HSE06 + SOC gives hole-type charge carriers in triclinic MgAl2Te3Se (space group P1, no. 1) a peak τ-scaled power factor σS²/τ at room temperature under the constraint abs(S) ≥ 100 μV K⁻¹ of 12 ×10¹⁰ W/(m K² s).